r²SCAN gives monoclinic Co2 Fe8 Ga1(1 1 2) in C2/m a surface energy of 2.37 J/m2.
r²SCAN predicts that tetragonal Er2 Mg1 Si2(2 1 0) in P4/mbm has a surface energy of 1.53 J/m2.
r²SCAN gives tetragonal Au1 N1 Np1(1 0 2) in P4/nmm a surface energy of 0.92 J/m2.
r²SCAN predicts that the (100) surface of L12 Cu3Au in Pm-3m has a surface energy of 1.54 J/m2.